We ran GGA-PBEsol on NdAuSb₂ (P4/nmm) and found that its DOS near EF (about ±0.2 eV) is 1.341 states/eV per atom, its spin polarization near EF is 69.80 % and its highest spin magnetic moment among all atomic sites is 3.208 μB.
When the (001) surface plane of CaMgIn (Pnma) (slab thickness = 13.1 Å) is calculated with HSE06 hybrid DFT, the DOS near EF (about ±0.2 eV) is 0.609 states/eV per atom.
We ran OFR2 on the (0001) surface plane of Au₂CuZn₄ (R3̄m) (slab thickness = 20.4 Å) and found that its DOS near EF (about ±0.2 eV) is 0.262 states/eV per atom.
When an isolated sheet of MoVS₃Se (Cm) (1-layer) is calculated with HSE06+D3(BJ), the DOS near EF (about ±0.2 eV) is 0.321 states/eV per atom.
When a (010)-oriented film of TiIr (thickness ≈ 8 Å, indexed as {110} in the underlying tetragonal cell, Co substituted for the outermost Ir) is calculated with HSE06 hybrid DFT, the DOS near EF (about ±0.2 eV) is 0.611 states/eV per atom.
When the (110) surface plane of RhAuCuZn (F4̄3m) (slab thickness = 6.4 Å) is calculated with GGA-PBEsol, the DOS near EF (about ±0.2 eV) is 0.502 states/eV per atom.
We ran DFT-LDA on an isolated sheet of IrNiSe₄ (C2/m) (3 ML) and found that its DOS near EF (about ±0.2 eV) is 0.563 states/eV per atom.
We ran r²SCAN+rVV10 on the (110) surface of MgPtNiAl (F-43m) (8.5 Å film) and found that its DOS near EF (about ±0.2 eV) is 0.376 states/eV per atom.
We ran rev-vdW-DF2 on the (101̄0) surface plane of Mg₃PdGa₂Al₃ (P6̄2m) (slab thickness = 11.9 Å) and found that its DOS near EF (about ±0.2 eV) is 0.357 states/eV per atom.
We ran r²SCAN+SOC on the (110) surface plane of HfRhPdSn (F4̄3m) (slab thickness = 9.2 Å) and found that its DOS near EF (about ±0.2 eV) is 0.617 states/eV per atom.
When the (100) surface of CaLa2Pt2 (P4/mbm) (11.9 Å film) is calculated with HISS+SOC, the DOS near EF (about ±0.2 eV) is 0.686 states/eV per atom.
When La₃Pt₂Si₄ (C2/m) is calculated with r2SCAN meta-GGA, the DOS near EF (about ±0.2 eV) is 0.502 states/eV per atom.
When a (010)-oriented film of Ti₂GaGe₃ (thickness t ≈ 11 Å (ordered-cell indices), Hf substitution at the outermost Ti sites) is calculated with SCAN+rVV10, the DOS near EF (about ±0.2 eV) is 0.560 states/eV per atom.
When the (100) surface plane of Ir₂Si (Pnma) (slab thickness = 5.3 Å) is calculated with r²SCAN+SOC (remark: doubtful), the DOS near EF (about ±0.2 eV) is 0.795 states/eV per atom.
We ran DFT-LDA on La₃Fe₂N₃P₂ (I4/mmm) and found that its DOS near EF (about ±0.2 eV) is 0.402 states/eV per atom.
We ran r2SCAN meta-GGA on the (110) surface plane of D03 Ta₃W (slab thickness = 9.2 Å) and found that its DOS near EF (about ±0.2 eV) is 0.986 states/eV per atom.
When the (001) surface plane of TiNi₂Cu (Pmmn) (slab thickness = 8.7 Å) is calculated with DFT-LDA, the DOS near EF (about ±0.2 eV) is 0.685 states/eV per atom.
We ran GGA-PBEsol on the (110) surface plane of MoIr₂Al (P4/mmm) (slab thickness = 6.0 Å) and found that its DOS near EF (about ±0.2 eV) is 0.962 states/eV per atom.
We ran N12 on the (101) surface plane of V₈Mo (I4/mmm) (slab thickness = 8.5 Å) and found that its DOS near EF (about ±0.2 eV) is 1.512 states/eV per atom.
When the (100) surface plane of Ba₂Bi (I4/mmm) (slab thickness = 10.4 Å) is calculated with WC, the DOS near EF (about ±0.2 eV) is 0.447 states/eV per atom.
We ran r²SCAN+rVV10 on the (001) surface plane of TiNi₄P₂ (P4₂/mnm) (slab thickness = 8.8 Å) and found that its DOS near EF (about ±0.2 eV) is 0.812 states/eV per atom.
We ran GGA-PBEsol on the (010) surface plane of NbRh (P2₁/m) (slab thickness = 6.8 Å) and found that its DOS near EF (about ±0.2 eV) is 1.310 states/eV per atom.
We ran HSE06 hybrid DFT on the (100) surface plane of TiCuGeSi (P4/nmm) (slab thickness = 9.0 Å) and found that its DOS near EF (about ±0.2 eV) is 0.478 states/eV per atom.
We ran HSE06 hybrid DFT on the (100) surface plane of Ag₂In₃ (C2/m) (slab thickness = 13.5 Å) and found that its DOS near EF (about ±0.2 eV) is 0.317 states/eV per atom.